According to DD-PBE0 on HSE06 geometries, As_Ga–Ga_As in zinc-blende GaAs [F-43m] (charge +1, spin 1/2, about Cs symmetry, nucleus: As with 4 Ga at 2.45 to 2.46 Å, 3.97 Å from the atom with the most spin, mean of 2 alike) (remark: probably depends on the cell's size; sensitive to the k-mesh; the isotropic part lacks core polarization) has a Fermi contact hyperfine constant of ⁷⁵As of 4.22 MHz and an axial hyperfine interaction parameter b for ⁷⁵As (where A∥ = a + 2b) of 8.86 MHz.